linear response in PBEsol gives Sc$_{3}$GeN$_{2}$ (P6$_{3}$/mmc) an electron-phonon coupling constant λ of 0.29.
derived from Berry phases for the Born charges (r²SCAN+U) predicts that Fe2TiO5 (Cmcm) has a max. principal BEC of Ti of 6.44 e.
hybrid DFT (HSE06) gives Zn$_{3}$In$_{2}$Te$_{6}$ (Cm) (temperature: 300) a lattice thermal cond. κ$_{latt}$ ∥ c (T = 300 K, HSE06, Boltzmann eq.) of 3.64 W/m-K.
HSE06, of the electrons alone, at long wavelengths gives BaLaAlO$_{4}$ (P2$_{1}$2$_{1}$2$_{1}$) a Δn of 0.042 and a refractive index of 1.915.
DFT (r2SCAN) predicts that Li7SbO6 (R3) has a theoretical density of 3.45 g/cc, an energy relative to competing phases of 23 meV per atom and an E$_{coh}$ of 4.19 eV atom⁻¹.
r²SCAN+rVV10 predicts that the (31$\bar{1}$) facet of LaNb$_{3}$O$_{9}$ (C2/m) has a surface formation energy of 1.07 J/m².
anisotropic Eliashberg theory in r²SCAN predicts that TiNbAlC (P6$_{3}$mc) (spin-orbit: if heavy) has a T$_{c}$ (anisotropic Eliashberg, r2SCAN, any SOC correction included) of 0.0 K.
DFT (r2SCAN) gives the (111) facet of Ca$_{4}$Rh$_{3}$ (C2/c) a surface formation energy of 0.81 J/m².
DFT (r2SCAN) predicts that LaScGe$_{2}$O$_{7}$ (P2$_{1}$/c) (temperature: 300) has a lattice thermal conductivity along the c axis at 300 K (BTE, r2SCAN) of 3.55 W/m-K.
vdW-DF3-opt2 gives BiInS4 (P2/m) a V/N of 24.6 Å^3/atom.
r²SCAN+rVV10 predicts that YTlSn (Cmcm) has a net magnetic moment μ of 0.00 μ_B/atom.
DFT (r2SCAN) gives PrZnSbO (P4/nmm) a lattice thermal conductivity along the most conductive direction at 300 K (BTE, r2SCAN) of 4.43 W/m-K.